Within PBEsol ΔSCF on r2SCAN+rVV10 geometries, a surface W atom (bonded to 10 W, and to Cl of the adsorbate; level with the adsorbate-free surface's top heavy atom; one of 2 alike) beside reacted SiH3Cl (split into SiH3 (on W) and Cl (on W)) on clean W(110) (surface coverage 0.88 nm⁻²) (remark: its lab check passed, but had no case like this; other products may be lower) is found to have a BE(W 4f7/2) relative to the Fermi edge with single-line experimental calibration of 31.26 eV and a XPS chemical shift of W 4f7/2 from the substrate component of -0.13 eV.